First-principles data

LaFeN2 (P3121) by r2SCANh => band gap by r2SCANh 2.26 eV, excess of the least direct gap over the band gap by r2SCANh 0.27 eV
chalcopyrite CuFeS₂ by r2SCANh => band gap by r2SCANh 1.31 eV, excess of the least direct gap over the band gap by r2SCANh 0.17 eV; vs observed: band gap = 0.53 eV (chalcopyrite, 298 K)
AuCrGeS4 (P2/m) by r2SCANh => band gap by r2SCANh 1.17 eV, excess of the least direct gap over the band gap by r2SCANh 0.00 eV